Formula  Space group  Theory  Incompressibility [GPa]
MoZr2Ge2  P4/mbm, #127  DFT (PBEsol)  166
Ce4CuPt3In2  Amm2  DFT (PBEsol)  100
MgNi8  I4/mmm, #139  r2SCAN meta-GGA  178
RhTa3  Cmcm, #63  PET-OMat-S (machine-learned potential)  201
GaZn2Ni  P63/mmc, #194  PET-OMat-S (machine-learned potential)  104
Zr6CAs  R-3  DFT (PBEsol)  106
HfNi4Au  F-43m  SevenNet-l3i5 (machine-learned potential)  215
GaMn3Hf2  R-3m, #166  PET-OMat-S (machine-learned potential)  153